Calculated properties

Task: estimate the DFT-PBEsol result for ScPb2TaO6 (I4/m, No. 87).
Answer: V/N 13 Å3/atom

Task: estimate the hybrid DFT (HSE06) result for Hg3ZnSe4 (Amm2) (+1.5% biaxial strain in the (100) plane, other dimensions held).
Answer: computed bandgap 0.2 eV